Computed values

According to HSE06, tetragonal Ca1 O2 Sr1 (space group P4/mmm, tetragonal) (remark: doubtful: it includes the strain energy of another functional's geometry) has an energy of mixing ΔE_mix (reference states: SrO and CaO, both in space group Fm-3m) of 50.25 meV per atom.